First-principles data

crystal; symmetry; theory; result
ordered Sn0.5Ge0.5Se; P21/m; r2SCAN+rVV10; "E_exf 30.8 meV Å⁻²; layer exfoliation energy (ΔE_exf) 139 meV per atom; vacuum potential jump across the isolated layer 0.39 eV"
AuGaI2Br2; P1; r2SCAN+rVV10; "E_exf 10.6 meV Å⁻²; layer exfoliation energy (ΔE_exf) 69 meV per atom; vacuum potential jump across the isolated layer 0.04 eV"
V3SBr4Cl3; Cm; r2SCAN+U+rVV10; "E_exf 13.9 meV Å⁻²; layer exfoliation energy (ΔE_exf) 57 meV per atom; vacuum potential jump across the isolated layer 0.14 eV; monolayer thickness excluding van der Waals radii 2.91 angstrom; interlayer d-spacing of the bulk 5.94 angstrom"
RhVTe4; Cm; r2SCAN+rVV10; "E_exf 25.4 meV Å⁻²; layer exfoliation energy (ΔE_exf) 102 meV per atom; interlayer binding energy without relaxation of the isolated layer 30.8 meV Å⁻²; monolayer DOS at E_F 0.48 per eV per atom; vacuum potential jump across the isolated layer 0.02 eV"
TlBiHg2Br8; P-1; r2SCAN+rVV10; "E_exf 13.4 meV Å⁻²; layer exfoliation energy (ΔE_exf) 73 meV per atom; single-layer ionisation potential 6.91 eV; single-layer electron affinity 4.23 eV"
Na2ZrI6; R-3; r2SCAN+rVV10; "E_exf 11.3 meV Å⁻²; layer exfoliation energy (ΔE_exf) 63 meV per atom; single-layer ionisation potential 6.82 eV"
GeSi2H; P-3m1; r2SCAN+rVV10; "E_exf 11.9 meV Å⁻²; layer exfoliation energy (ΔE_exf) 19 meV per atom; single-layer ionisation potential 4.44 eV; single-layer electron affinity 3.53 eV"
C7H5KOS; C2/c; r2SCAN+rVV10; "E_exf 10.8 meV Å⁻²; layer exfoliation energy (ΔE_exf) 8 meV per atom; single-layer ionisation potential 4.82 eV; single-layer electron affinity 2.16 eV"
CoRhSe4; P2/m; r2SCAN+rVV10; "E_exf 41.9 meV Å⁻²; layer exfoliation energy (ΔE_exf) 153 meV per atom; interlayer binding energy without relaxation of the isolated layer 51.2 meV Å⁻²; monolayer DOS at E_F 0.80 per eV per atom; monolayer work function 5.71 eV"
Ca2NiCu; R3m; r2SCAN+rVV10; "E_exf 52.8 meV Å⁻²; layer exfoliation energy (ΔE_exf) 186 meV per atom; monolayer DOS at E_F 0.89 per eV per atom; monolayer work function 3.07 eV; monolayer thickness excluding van der Waals radii 3.55 angstrom"
CoInCl6; C2; r2SCAN+U+rVV10; "E_exf 12.4 meV Å⁻²; layer exfoliation energy (ΔE_exf) 50 meV per atom; single-layer ionisation potential 8.16 eV; single-layer electron affinity 5.50 eV"
CaMn8S16; P-3m1; r2SCAN+rVV10; "E_exf 25.4 meV Å⁻²; layer exfoliation energy (ΔE_exf) 41 meV per atom; monolayer DOS at E_F 0.43 per eV per atom; monolayer work function 5.57 eV"